an intermediate of the gas-phase ligand exchange MoO2F2 + TiCl4 → MoO2ClF + TiCl3F, singlet, with both the old and the new bonds
functional: ωB97X-D3(BJ)
distance between the Ti and F atoms that become bonded in the reaction: 2.02 Å
MBO of the Ti–F bond that forms in the reaction: 0.35